Computed values

formula	space group	method	result
monoclinic Ca2GaSn2	C2/m, no. 12	r2SCAN	imaginary part of the dielectric constant due to interband transitions at 0.5 eV 45; imaginary part of the dielectric constant due to interband transitions at 0.75 eV 27; imaginary part of the dielectric constant due to interband transitions at 1 eV 28; imaginary part of the dielectric constant due to interband transitions at 1.25 eV 20; imaginary part of the dielectric constant due to interband transitions at 1.5 eV 20; imaginary part of the dielectric constant due to interband transitions at 2 eV 21
orthorhombic Zr6MnFe	Amm2, no. 38	r2SCAN	volume per atom 20.7 Å^3/atom
Ba4CeMn3O12	R-3m	r2SCAN+U	electron density-of-states effective mass 40 mₑ; effective density of states in the conduction band at 300 K 6.4e+21 cm^-3; gap to the next-higher conduction band in the same spin channel 0.00 eV; mh* 2.6 mₑ; hole density-of-states effective mass 2.3 mₑ; effective density of states for holes at T = 300 K 8.6e+19 cm^-3
orthorhombic CaAu4Al	Cmcm, no. 63	r2SCAN	bare intraband plasma frequency ħω_p 5.40 eV; minimum unscreened plasma energy over polarizations 4.35 eV; negative of the ratio of the real to the imaginary part of the permittivity at 633 nm 1.4; fraction of incident sunlight absorbed by an opaque specimen 22 %; visible light transmission (VLT) through a 10 nm film 30 %; hyperbolic spectral bandwidth Δ(ħω) 0.00 eV